Calculated properties

Formula & Case & Theory & Molar reaction entropy Δ$_r$S at T = 298 K and p = 1 bar [J/(mol K)] & Zero-point vibrational energy contribution to the heat of reaction [kJ mol⁻¹] \\
\hline
gas-phase protolysis Ni(CH2CHCH2)Cp + CH3CH2OH → Ni(CH3CH2O)Cp + CH3CHCH2 & - & ωB97X-D3(BJ) & 42.8 & -3.6 \\
gas-phase silylation Ru(CH$_2$CHCH$_2$)$_2$(cod) + Si$_2$H$_6$ → Ru(CH$_2$CHCH$_2$)(SiH$_3$)(cod) + SiH$_3$CH$_2$CHCH$_2$ & cod: 1,5-cyclooctadiene & ωB97X-D3(BJ) & 58.6 & -6.6 \\